{"formula": "LuSi2NbO8", "sg": "I-4m2", "xc": "SevenNet-l3i5+D3(BJ) (machine-learned potential)", "lowest optical phonon at the zone centre (negative if imaginary) [cm⁻¹]": 107.2}
{"formula": "BaSrRu2O6", "sg": "Amm2, no. 38", "xc": "MACE-MPA-0 (machine-learned potential)", "lowest optical phonon at the zone centre (negative if imaginary) [cm⁻¹]": 79.99}
{"formula": "GaAl2PAs2", "sg": "P3m1", "case": "+2% biaxial strain in the (0001) plane", "xc": "PBEsol", "lowest optical phonon at the zone centre (negative if imaginary) [cm⁻¹]": 62.27}
{"formula": "Sr2MnNiO6", "sg": "P4/mmm, no. 123", "xc": "SevenNet-l3i5 (machine-learned potential)", "lowest optical phonon at the zone centre (negative if imaginary) [cm⁻¹]": 94.94}